DFT results

In adatom on free-standing graphene with a hexavacancy (one six-membered ring missing) whose 6 rim atoms are replaced by O by r²SCAN+rVV10 (remark: this method missed its lab check) => binding energy at the most stable site, relative to the free atom (positive = bound) 1.21 eV, saddle-point energy for passing through, measured from the free-atom limit -1.20 eV, relative energy of the deepest site (zero: In atom in its bulk) 1.44 eV, saddle-point energy for In permeation through the sheet, relative to bulk In 1.44 eV, lowest-energy-site energy with respect to an adatom on the pristine monolayer -0.27 eV, ΔETS for passing through the sheet (ref. adatom on pristine sheet) -0.26 eV
Cu (Fm-3m), W-S pair (W on Cu's site and S on Cu's site), 108-site supercell by RPBE on rescaled r²SCAN geometries (remark: the same calculation in r2SCAN missed its lab check on indium's pairs in Cu and Ag; the interaction reaches far, so further shells and periodic images may matter) => E_bind for the most energetically favourable geometry found (positive if bound) 0.263 eV